Calculated properties

ordered In₀.₅Ga₀.₂₅Al₀.₂₅Sb (space group R3m), (112̄0) surface, 6.8 Å film
functional: MACE-MPA-0 (machine-learned potential)
E_surf: 0.41 J m⁻²

FeTi₂S₂Se₂ (space group C2/m), (010) surface, 8.4 Å film
functional: PET-OMat-S (machine-learned potential)
E_surf: 0.55 J m⁻²

beta-Ge₃N₄, (0001) surface, 7.8 Å film
functional: GGA-PBE
E_surf: 1.93 J m⁻²

Ga2NP (space group P3m1), (11-20) surface, 5.3 Å film
functional: PET-MAD-S 1.6 (machine-learned potential)
E_surf: 0.68 J m⁻²

ZrPtSi₂ (space group Pmn2₁), (110) surface, 10.0 Å film
functional: PET-OMat-S (machine-learned potential)
E_surf: 1.08 J m⁻²

Li₂HOI (space group Pnma), (001) surface, 9.7 Å film
functional: r²SCAN
E_surf: 0.24 J m⁻²

PdNi (space group Pmmn), (001) surface, 21.6 Å film
functional: SevenNet-0 (machine-learned potential)
E_surf: 1.42 J m⁻²

W₂MoGe₂Si₄ (space group Imm2), (010) surface, 19.6 Å film
functional: PET-OMAD-S (machine-learned potential)
E_surf: 2.37 J m⁻²

AgO₄I (space group I4̄2m), (110) surface, 7.4 Å film
functional: PET-OMat-S+D3(BJ) (machine-learned potential)
E_surf: 0.28 J m⁻²

gamma-TiCu (space group P4/nmm), (001) surface, 11.8 Å film
functional: GGA-PBEsol
remark: doubtful: it includes the strain energy of another functional's geometry
E_surf: 2.73 J m⁻²

LiCu₃ (space group I4/mmm), (100) surface, 9.1 Å film
functional: PBEsol+D3(BJ)
remark: doubtful: it includes the strain energy of another functional's geometry
E_surf: 2.04 J m⁻²

TiSnS₄ (space group Imma), (110) surface, 7.6 Å film
functional: GGA-PBE
E_surf: 0.25 J m⁻²